| Crystal | Symmetry | System | Method | Volume [Å³/atom] |
|---|---|---|---|---|
| Na4Si3Ge | Pmm2 | +1% biaxial strain in the (010) plane | PET-OMAD-S (machine-learned potential) | 23.9 |
| LaO2 | Fm-3m | - | MACE-MPA-0 (machine-learned potential) | 16.3 |
| CdRhF6 | P-31c | - | PBEsol | 13.6 |
| CdCo3V4O12 | Im-3 | - | r²SCAN | 9.8 |